Calculated properties

With RPBE-D3//r²SCAN+rVV10, we obtain for Ta(NtBu)(NEt2)3 adsorbed on hydroxylated monoclinic HfO2(-111), with 2.3 terminal OH and 2.3 bridging OH per nm² (adsorbed as the whole molecule, 0.57 per square nanometre) (remark: not checked against measurements; at best metastable, as a reacted form is lower in r2SCAN+rVV10) an adsorption energy (negative if bound) of -1.43 eV.
Calculations on interstitial S in β-Ga2O3 [C2/m] (in the lowest form on its migration path) with PBEsol (remark: a rival form or path lies close; not checked against measurements) yield a relaxation volume (charge 0) of 19.9 Å³.